Calculated properties

Q: What does r2SCAN+rVV10 shifted to the HSE06 gap give for Cl8 O1 Ta2 (C2/m, No. 12)?
A: The n(589 nm) at 20° from the a axis is 1.85, the b-axis refractive index at 589 nm is 1.88 and the n(589 nm) at 32° from c is 1.97.